Simulation summary

PET-OMAD-S (machine-learned potential) predicts that the (10-10) surface of HgZnSe2 (P63mc) (3.7 Å film) has a γ_surf of 0.2 J/m^2.

DFT-PBEsol gives PbSi₂N₄ (R3m, #160) (remark: doubtful) an E_f of -0.2 eV per atom.